First-principles data

r2SCAN+rVV10 predicts that NaScGeO4 (I-4) has a mean atomic volume of 16 Å^3/atom.

DFT (r2SCAN) gives NbMoCu6 (P4/mmm) (at the lattice parameters of NbMoAl6) a calculated band gap of 0.0 eV.

PET-OMat-S (machine-learned potential) predicts that MnAlSi (Pnma) has a mean atomic volume of 12 Å^3/atom.

hybrid DFT (HSE06) gives Mg3CdTe4 (P-43m) (remark: doubtful: it includes the strain energy of another functional's geometry) a mixing energy relative to CdTe and MgTe in the F-43m structure of 0.938 meV/atom.

hybrid DFT (HSE06) gives CsAlSe2 (C2/c) a calculated band gap of 3.8 eV.

TPSS gives AgAlGeO4 (I-4) a mean atomic volume of 15 Å^3/atom.

vdW-DF-cx predicts that Ba2Mn2Ni2Sb3As (C2) has a density of states within about 0.4 eV of the Fermi energy of 0.675 states/eV per atom, a spin polarisation of the electronic states near the Fermi level of -2.05 % and a maximum local spin moment of 3.122 μB.

DFT-PBEsol predicts that Zr3TiAg4In4 (P-43m) has a G_Hill of 39.01 GPa, a Hill-averaged Young's modulus of 103.8 GPa, a highest Γ-point phonon frequency of the simulation cell of 207.3 cm^-1, a mixing energy relative to ZrAgIn and TiAgIn in the F-43m structure of 6.564 meV/atom, a ν_VRH of 0.331 and a polycrystalline longitudinal elastic wave velocity vl of 4.458 km/s.

DFT (r2SCAN) gives Ti3Ru4Cu (Pmmm) an e-ph coupling constant of 0.395 and a conduction-electron mean free path at 300 K of 6.538 nm.

hybrid DFT (HSE06) predicts that ReFePt (P3m1) (remark: not the ground state) has a calculated band gap of 0.0 eV.

MACE-MPA-0 (machine-learned potential) gives Ba3O2Te (P-3m1) a C44 of 26.84 GPa, a ν_VRH of 0.319, a polycrystalline longitudinal elastic wave velocity vl of 3.494 km/s, a transverse wave speed cT in a polycrystalline solid of 1.803 km/s and a Debye temperature from elastic constants of 198.1 K.

MVS gives HfGeSe (P4/nmm) a calculated band gap of 0.0 eV.

rev-vdW-DF2 predicts that In4S5Te (C2/m) has a softest optical mode frequency at q = 0 (negative if unstable) of -67.41 cm^-1.

hybrid DFT (HSE06) predicts that GaAl3AsSb3 (P3m1) (remark: doubtful: the gap is so narrow that the bands may be inverted) has a harmonic mean of the directional hole effective masses of 0.168 m_0.

DFT-PBEsol gives MgAu2GeO4 (I-4) a mean atomic volume of 14 Å^3/atom.

TM predicts that ZnCd4Se5 (R3m) (remark: doubtful: it includes the strain energy of another functional's geometry) has a heat of formation of -0.5 eV per atom.